Calculated properties

hexagonal Ca3AlAsO3 (P63/mmc)
functional: r2SCAN
cell volume per atom: 19.6 Å3/atom

orthorhombic Zr2Co2Ag (Immm), +1.5% biaxial strain parallel to (001), zero out-of-plane strain
functional: r2SCAN
total magnetic moment per atom: 0.16 μ_B/atom

monoclinic VMoNbS6 (Cm), biaxial ε∥ = -2%, (001) plane
functional: r2SCAN+D3(BJ)
lowest zone-center optical phonon frequency (negative if imaginary): 126.2 cm-1

monoclinic Rb2HOCl (P21/m)
functional: r2SCAN+D3(BJ)-ATM
ε∞ (isotropic average): 2.342
static refractive index n(0) averaged over directions: 1.530

ZrIrPtNi (Pmmm)
functional: LDA
total magnetic moment per atom: 0.00 μ_B/atom

tetragonal Ag3CuCl4 (I-42m)
functional: r2SCAN
formation energy: -0.58 eV atom⁻¹

monoclinic Ag2PbO2 (C2/c), biaxial ε∥ = -2.4%, (010) plane
functional: LDA
theoretical band gap: 1.13 eV

orthorhombic Hf2PdSi2 (Immm), at 4.5 GPa
functional: r2SCAN
remark: without LO-TO splitting
highest optical phonon frequency at Γ: 481 cm-1